Simulation summary

hybrid DFT (HSE06) run on monoclinic CuGaGeHgTe5 [C2] finished: heat of formation = -0.26 eV/atom